First-principles data

With optB86b-vdW, we obtain for Pt3Zn2Ga [Pmmm] a magnetization M of 0.00 μB per atom.